YIrB (space group Pbca) by r²SCAN -> crystal density 9.41 g/cm3, decomposition energy (negative if stable) -1 meV per atom, cohesive energy of the solid 6.64 eV/atom, Fermi-level density of states 0.21 per eV per atom
SrMn2ScAsO3 (space group I4mm) by r²SCAN -> crystal density 5.02 g/cm3, decomposition energy (negative if stable) 81 meV per atom, cohesive energy of the solid 5.26 eV/atom